Computed values

1. HIN₂Sr₄ (R3̄m, #166): PET-OMat-S (machine-learned potential) arithmetic mean of the Voigt and Reuss shear moduli 27.00 GPa, aggregate Young's modulus Y (VRH) 65.19 GPa, elastic constant C11 85.20 GPa, elastic constant C12 24.27 GPa, elastic constant C13 14.48 GPa, elastic constant C33 63.10 GPa
2. HgPd₅ (Cmmm, #65): PET-OMat-S (machine-learned potential) arithmetic mean of the Voigt and Reuss shear moduli 35.21 GPa, aggregate Young's modulus Y (VRH) 97.76 GPa, VRH Poisson's ratio 0.388, polycrystalline longitudinal sound velocity 3.920 km/s, polycrystalline transverse sound velocity 1.676 km/s, ΘD (elastic) 223.0 K
3. AgCdCuS₂Se₂Sn (P1, #1): DFT-PBEsol arithmetic mean of the Voigt and Reuss shear moduli 18.70 GPa, aggregate Young's modulus Y (VRH) 50.98 GPa, highest Γ-point phonon frequency of the simulation cell 304.9 cm^-1, mixing enthalpy with respect to I4̄ AgCuCdSnSe₄ and I4̄ AgCuCdSnS₄ 1.210 meV atom⁻¹, VRH Poisson's ratio 0.363, polycrystalline longitudinal sound velocity 3.992 km/s
4. B3 AlAs, under 1.5 GPa pressure: DFT-PBEsol arithmetic mean of the Voigt and Reuss shear moduli 39.46 GPa, aggregate Young's modulus Y (VRH) 101.4 GPa, elastic constant C11 113.6 GPa, elastic constant C12 61.12 GPa, elastic constant C44 51.89 GPa [observed: AlAs (F-43m) at ambient pressure: shear modulus = 44 GPa, Young's modulus = 116 GPa; AlAs (cubic, F-43m) at ambient pressure: C44 = 59.4 GPa (298 K); AlAs (zinc blende, F-43m) at ambient pressure: C11 = 119.3 GPa (300 K), C12 = 57.2 GPa (300 K)]
5. ordered Sc₀.₅Al₀.₅N (P2/m, #10): DFT-PBEsol arithmetic mean of the Voigt and Reuss shear moduli 162.8 GPa, aggregate Young's modulus Y (VRH) 394.2 GPa, VRH Poisson's ratio 0.211, polycrystalline longitudinal sound velocity 10.25 km/s, polycrystalline transverse sound velocity 6.207 km/s
6. AgBiBr₂S (Cmcm, #63): PET-OMAD-S (machine-learned potential) arithmetic mean of the Voigt and Reuss shear moduli 18.06 GPa, aggregate Young's modulus Y (VRH) 47.64 GPa, VRH Poisson's ratio 0.319, polycrystalline longitudinal sound velocity 3.182 km/s, polycrystalline transverse sound velocity 1.640 km/s, ΘD (elastic) 186.6 K
7. ordered Sr₂Ir₂Al₀.₅Ga₀.₅Si (I4mm, #107): PET-MAD-S 1.6 (machine-learned potential) arithmetic mean of the Voigt and Reuss shear moduli 43.91 GPa, aggregate Young's modulus Y (VRH) 103.7 GPa, highest Γ-point phonon frequency of the simulation cell 377.5 cm^-1, mixing enthalpy with respect to P4mm Sr₂Ir₂GaSi and P4mm Sr₂Ir₂AlSi -0.977 meV atom⁻¹, VRH Poisson's ratio 0.181, polycrystalline longitudinal sound velocity 3.886 km/s
8. Pb4SnSe3Te2 (R3m): GFN1-xTB (tight binding) arithmetic mean of the Voigt and Reuss shear moduli 48.69 GPa, aggregate Young's modulus Y (VRH) 125.2 GPa, elastic constant C11 165.3 GPa, elastic constant C12 42.25 GPa, elastic constant C13 85.91 GPa, elastic constant C33 117.6 GPa